Within DFT-LDA, ordered Sn$_{0.2}$Si$_{0.8}$C in R3m, No. 160 (+3% uniaxial strain along [11-20]) is found to have a volume of 11.3 Å³ per atom. ordered Cd$_{0.5}$Zn$_{0.5}$Te in Cm, No. 8 was studied in MACE-MPA-0+D3(BJ) (machine-learned potential), where its volume equals 31.8 Å³ per atom.